DFT results

[PBE+D3(BJ)] trigonal tellurium, biaxially strained by +2% in the (0001) plane, cell otherwise fixed (remark: doubtful): mean distance to the nearest neighbour = 2.927 Å, shortest distance from Te to its first shell of neighbours = 2.927 Å, longest distance from Te to its first shell of neighbours = 2.927 Å
[DFT (r2SCAN)] RbAlSiO4 in P63, on the lattice of KAlSiO4: mean distance to the nearest neighbour = 1.826 Å, mean distance from the Rb site to its 9 nearest neighbours = 2.974 Å
[DFT (PBE)] niobium chromium nitride Nb3Cr2N5 in C2/m, #12, biaxially strained by +3.6% in the (100) plane, cell otherwise fixed: mean distance to the nearest neighbour = 2.136 Å, shortest distance from N to its first shell of neighbours = 2.076 Å, longest distance from N to its first shell of neighbours = 2.281 Å
[r²SCAN+D3(BJ)] silver fluoride in I4/mmm, #139, lattice parameters set to HgF values: mean distance to the nearest neighbour = 2.427 Å, mean distance from the Ag site to its first shell of neighbours = 2.427 Å
[DFT (r2SCAN)] magnesium cadmium zinc telluride MgCd2ZnTe4 in Cm, #8, shear strain of +3% between the [100] and [010] directions: mean distance to the nearest neighbour = 2.735 Å, shortest distance from Zn to its first shell of neighbours = 2.654 Å, longest distance from Zn to its first shell of neighbours = 2.711 Å
[DFT (PBEsol)] indium aluminum nitride InAl5N6 in Cm, #8, ε = -1.5% along [100], all other strain components zero: mean distance to the nearest neighbour = 1.896 Å, shortest distance from N to its first shell of neighbours = 1.833 Å, longest distance from N to its first shell of neighbours = 2.134 Å
[DFT (PBE)] AlN in F-43m, +2% uniaxial strain along [001], other dimensions held: mean distance to the nearest neighbour = 1.919 Å, shortest distance from Al to its first shell of neighbours = 1.919 Å, longest distance from Al to its first shell of neighbours = 1.919 Å
[DFT (LDA)] palladium nickel germanide PdNiGe2 in P21/m, #11, biaxially strained by +3% in the (001) plane, cell otherwise fixed: mean distance to the nearest neighbour = 2.402 Å, shortest distance from Ni to its first shell of neighbours = 2.338 Å, longest distance from Ni to its first shell of neighbours = 2.937 Å
[DFT (PBE)] AlBiScLaO6 in R3, #146, ε = -3.6% along [1-100], all other strain components zero: mean distance to the nearest neighbour = 2.015 Å, shortest distance from Sc to its first shell of neighbours = 2.055 Å, longest distance from Sc to its first shell of neighbours = 2.232 Å
[DFT (PBEsol)] Sn2GeSiO8 in Cmm2, -4.5% uniaxial strain along [001], other dimensions held: mean distance to the nearest neighbour = 1.839 Å, shortest distance from O to its first shell of neighbours = 1.760 Å, longest distance from O to its first shell of neighbours = 2.012 Å
[DFT (PBEsol)] Ti6GaAlC2 in P4/mmm, on the lattice of Sc6GaAlC2: mean distance to the nearest neighbour = 2.408 Å, mean distance from the Ti site to its 2 nearest neighbours = 2.225 Å
[DFT (PBEsol)] TlYRbCsCl6 in F-43m, #216, lattice parameters set to CsRbScTlCl6 values: mean distance to the nearest neighbour = 2.852 Å, mean distance from the Y site to its 6 nearest neighbours = 2.562 Å
[DFT (PBEsol)] tantalum aluminum carbide Ta3Al3C5 in P63/mmc, #194, ε = +1% along [1-100], all other strain components zero: mean distance to the nearest neighbour = 2.086 Å, shortest distance from Al to its first shell of neighbours = 1.881 Å, longest distance from Al to its first shell of neighbours = 2.042 Å
[DFT (PBEsol)] hafnium vanadium nitride Hf2V3N5 in I4/mmm, #139, lattice parameters set to Hf2Zr3N5 values: mean distance to the nearest neighbour = 2.137 Å, mean distance from the V site to its 6 nearest neighbours = 2.265 Å
[rev-vdW-DF2] SnGe4S3Te2 in R3m, #160, ε = -4.5% along [1-100], all other strain components zero: mean distance to the nearest neighbour = 2.655 Å, shortest distance from Te to its first shell of neighbours = 2.769 Å, longest distance from Te to its first shell of neighbours = 3.105 Å
[rev-vdW-DF2] lead tin sulfide PbSnS2 in P4mm, #99, lattice parameters set to CdSnS2 values: mean distance to the nearest neighbour = 2.784 Å, mean distance from the Pb site to its 4 nearest neighbours = 2.873 Å
[DFT (PBEsol)] K2NiF4 in I4/mmm, +1.12% shear strain between [100] and [001]: mean distance to the nearest neighbour = 2.169 Å, shortest distance from Ni to its first shell of neighbours = 1.988 Å, longest distance from Ni to its first shell of neighbours = 1.992 Å
[DFT (PBEsol)] cubic perovskite cesium magnesium fluoride, ε = +3% along [111], all other strain components zero: mean distance to the nearest neighbour = 2.281 Å, shortest distance from Mg to its first shell of neighbours = 2.112 Å, longest distance from Mg to its first shell of neighbours = 2.112 Å
[PBE+D3(BJ)] ZrVSe2Te2 in Pm, +2.25% shear strain between [010] and [001]: mean distance to the nearest neighbour = 2.616 Å, shortest distance from Zr to its first shell of neighbours = 2.626 Å, longest distance from Zr to its first shell of neighbours = 2.902 Å
[DFT (PBEsol)] magnesium zinc oxide MgZn2O3 in P3m1, #156, ε = -3% along [1-100], all other strain components zero: mean distance to the nearest neighbour = 1.952 Å, shortest distance from Mg to its first shell of neighbours = 1.940 Å, longest distance from Mg to its first shell of neighbours = 1.965 Å
[DFT (PBEsol)] Al4PAs3 in R3m, #160, lattice parameters set to Ga4PAs3 values: mean distance to the nearest neighbour = 2.413 Å, mean distance from the Al site to its 4 nearest neighbours = 2.427 Å
[PBE+D3(BJ)] NbSn2Se3Te3 in P3m1, #156, lattice parameters set to Sn2VSe3Te3 values: mean distance to the nearest neighbour = 2.770 Å, mean distance from the Nb site to its 6 nearest neighbours = 2.742 Å
[DFT (PBE)] strontium carbide in I4/mmm, #139, lattice parameters set to BaC2 values: mean distance to the nearest neighbour = 1.844 Å, mean distance from the Sr site to its 10 nearest neighbours = 3.134 Å
[DFT (r2SCAN)] MoVN2 in Pmm2, on the lattice of NbVN2: mean distance to the nearest neighbour = 2.137 Å, mean distance from the Mo site to its 6 nearest neighbours = 2.171 Å